DFT results

Te_{As} (next to 6 Ca and 3 Hg) in Ca3Hg3As2P (P3, trigonal) (sublattice concentration 1/6) was studied in DFT (PBE), where its mean density of states in a window of roughly ±0.4 eV centred on EF equals 0.327 states/eV per atom. C_{i}^{0} in Hf2ZrC3 (P-3m1, trigonal) (calculated in a cell of 24 atoms) was studied in DFT (PBEsol), where its mean density of states in a window of roughly ±0.4 eV centred on EF equals 0.174 states/eV per atom. Within DFT (LDA), L10 FeNi (P4/mmm, tetragonal) is found to have a mean density of states in a window of roughly ±0.4 eV centred on EF of 0.972 states/eV per atom, a spin polarisation of the electronic states near the Fermi level of -14.76 % and a maximum local spin moment of 2.405 Bohr magnetons. Experimentally, Fe0.5Ni0.5 (alloy, Fm-3m) has an ordered moment of 2.54 μB (single crystal, for Fe, 300 K, disordered, neutron scattering). Within PBE+D3(BJ), WVS4 (P-6m2, hexagonal) is found to have a mean density of states in a window of roughly ±0.4 eV centred on EF of 0.297 states/eV per atom, a spin polarisation of the electronic states near the Fermi level of -19.48 % and a maximum local spin moment of 0.691 Bohr magnetons. A neutral Se vacancy in WTaS2Se2 (P-6m2) (24-atom cell) was studied in rev-vdW-DF2 (remark: doubtful), where its mean density of states in a window of roughly ±0.4 eV centred on EF equals 0.329 states/eV per atom. Within TPSS, Se_{C} (next to 3 Nb and 3 W) in NbWC2 (P-6m2, hexagonal) (sublattice concentration 1/16) is found to have a mean density of states in a window of roughly ±0.4 eV centred on EF of 0.327 states/eV per atom. Within DFT (LDA), W_{Nb} in YNbSe4 (P2/m, monoclinic) (sublattice concentration 1/4) is found to have a mean density of states in a window of roughly ±0.4 eV centred on EF of 0.325 states/eV per atom. Within SCAN, In4Ga4Se6TeS (Amm2) is found to have a mean density of states in a window of roughly ±0.4 eV centred on EF of 0.050 states/eV per atom. Mo_{W}^{0} in ordered W0.5Mo0.5Si2 (C2/m, monoclinic) (calculated in a cell of 36 atoms) was studied in DFT (PBE), where its mean density of states in a window of roughly ±0.4 eV centred on EF equals 0.122 states/eV per atom. V_{Se}^{0} (next to 3 W) in a sheet of NbW2S3Se3 (calculated in a cell of 27 atoms) was studied in RPBE, where its mean density of states in a window of roughly ±0.4 eV centred on EF equals 0.362 states/eV per atom. Within optB88-vdW, TiNbCuAl5 (P4/mmm, tetragonal) is found to have a mean density of states in a window of roughly ±0.4 eV centred on EF of 0.700 states/eV per atom. An isolated sheet of TaS2 (in-plane strain εxx = εyy = +1%) was studied in WC (remark: doubtful), where its mean density of states in a window of roughly ±0.4 eV centred on EF equals 0.625 states/eV per atom.